## Sc2CoAl4Ge2 [I4/mmm, tetragonal]
PBEsol+DMFT results
maximum long-time d-shell magnetic moment in the paramagnetic phase: 0.034 μ_B
largest instantaneous d-shell moment m_inst: 1.280 μ_B
effective mass enhancement: 1.039